Formula & Symmetry & System & Theory & Result \\
\hline
cobalt gallate & Imma, #74 & - & r2SCAN+U & one-dimensional r.m.s. amplitude of vibration of cobalt atoms at 0 K 0.038 angstrom; one-dimensional r.m.s. amplitude of vibration of gallium atoms at 0 K 0.035 angstrom; one-dimensional r.m.s. amplitude of vibration of oxygen atoms at 0 K 0.051 angstrom \\
rosiaite-type lead metaantimonate & - & holes & r2SCAN + SOC & thermopower at 600 K for a doping level of 1e+18 cm⁻³ 610 μV/K; thermopower at 600 K for a doping level of 1e+19 cm⁻³ 412 μV/K; thermopower at 600 K for a doping level of 1e+20 cm⁻³ 224 μV/K; thermopower at 600 K for a doping level of 1e+21 cm⁻³ 96 μV/K \\
KDyS$_2$ & R-3m, #166 & holes & DFT-HSE06 & thermopower at 600 K for a doping level of 1e+18 cm⁻³ 651 μV/K; thermopower at 600 K for a doping level of 1e+19 cm⁻³ 453 μV/K; thermopower at 600 K for a doping level of 1e+20 cm⁻³ 259 μV/K; thermopower at 600 K for a doping level of 1e+21 cm⁻³ 97 μV/K \\
CuIn$_5$Se$_4$S$_4$ & P-42m, #111 & holes & HSE06 + SOC & thermopower at 600 K for a doping level of 1e+18 cm⁻³ 764 μV/K; thermopower at 600 K for a doping level of 1e+19 cm⁻³ 566 μV/K; thermopower at 600 K for a doping level of 1e+20 cm⁻³ 370 μV/K; thermopower at 600 K for a doping level of 1e+21 cm⁻³ 184 μV/K \\